{"compound": "an isolated pair of neutral Ag and Lu atoms", "system": "lowest electronic state found, spin-unrestricted", "method": "scalar-relativistic MP2", "remark": "unlike r2SCAN's", "number of spin-up minus spin-down electrons with the atoms 1.6 Å apart": 0.00}
{"compound": "isolated V⁰–Sr⁰ atom pair", "system": "for the lowest-energy unrestricted determinant found", "method": "scalar-relativistic r²SCAN", "number of spin-up minus spin-down electrons with the atoms 0.6 Å apart": 1, "number of spin-up minus spin-down electrons with the atoms 0.7 Å apart": 1, "number of spin-up minus spin-down electrons with the atoms 0.8 Å apart": 1, "number of spin-up minus spin-down electrons with the atoms 0.9 Å apart": 1, "number of spin-up minus spin-down electrons with the atoms 1 Å apart": 3, "number of spin-up minus spin-down electrons with the atoms 1.1 Å apart": 3}